Simulation summary

Q: What does GW (G0W0@r²SCAN) give for K2Na2SiO4 (space group C2/m)?
A: The calculated smallest direct gap is 2.002 eV.

Task: estimate the PET-MAD-S 1.6 (machine-learned potential) result for AlGeO3 (space group #162).
Answer: lowest ω_opt(Γ) (< 0 if imaginary) 195.8 1/cm, lattice thermal conductivity at 300 K, averaged over x, y and z 34.66 W/mK, κ_lat ⊥ c at 300 K 39.53 W/mK, phonon thermal conductivity along the c-axis at 300 K 24.93 W/mK and Tr(κ_L)/3 at 300 K with zero isotopic mass variance 35.92 W/mK

Q: What does PBEsol give for the magnesium manganese mercury sulfide Mg3Mn2HgS6 (space group #156) (remark: not the ground state)?
A: The lowest ω_opt(Γ) (< 0 if imaginary) is 24.36 1/cm.

Task: estimate the HSE06 result for ilmenite-type ZnTiO3 (space group R-3).
Answer: calculated smallest direct gap 4.772 eV
Experimentally, ZnTiO3 (R-3) has a band gap of 3.06 eV.